DFT results

thortveitite-type Cd2O7V2(110) surface (11.1 Å thin film) was studied in DFT-PBE, where its CBM depth below vacuum equals 4.59 eV.